GaPtBa₂ (R3m) / PBEsol (remark: without LO-TO splitting) / ω_max(Γ) 177 cm-1
Ag₂MgGeO₄ (I-4) / MACE-MPA-0 (machine-learned potential) (remark: without LO-TO splitting) / ω_max(Γ) 696 cm-1
SnCrO₄ (I-4m2) / MACE-MPA-0 (machine-learned potential) (remark: without LO-TO splitting) / ω_max(Γ) 665 cm-1
RaLi₂SiS₄ (I-42m) / PBEsol (remark: without LO-TO splitting) / ω_max(Γ) 499 cm-1